Simulation summary

Ag2F3 [R-3c] by DFT-r2SCAN => E_f -1.21 eV per atom
Ba₃GeI₂ [Fddd] by r2SCAN+rVV10 => E_f -1.44 eV per atom
AuAg₂TlBr₈ [P-1] by r2SCAN+rVV10 => E_f -0.39 eV per atom
TlCuI2Br6 [P-1] by r2SCAN+rVV10 => E_f -0.30 eV per atom
MnFe [Pmma] by DFT-r2SCAN => E_f 0.14 eV per atom
Sn₂In₃CuCa₃ [P-62m] by DFT-r2SCAN => E_f -0.54 eV per atom
C₁₄H₁₅IO₄S [P-1] by r2SCAN+rVV10 => E_f -0.22 eV per atom
Co₃La₄C₅ [C2/m] by DFT-r2SCAN => E_f -0.23 eV per atom
Y₆SbSe₅ [C2/m] by r2SCAN+rVV10 => E_f -1.94 eV per atom
ordered AgTe₀.₅Se₀.₅S [Cc] by r2SCAN+rVV10 => E_f -0.08 eV per atom
SnRu₂Sc₃ [P4/mmm] by DFT-r2SCAN => E_f -0.66 eV per atom
AuPt₃Fe₂ [P4/mmm] by DFT-r2SCAN => E_f -0.24 eV per atom